Computed values

Al replacing Cu at the (112)[1-10] STGB in θ-CuAl2, substituting on the most open Cu site, one antisite atom per 0.83 nm²; r2SCAN (remark: not checked against measurements); segregation energy from substitutional solution in the CuAl2 bulk (negative when the solute is bound): -0.16 eV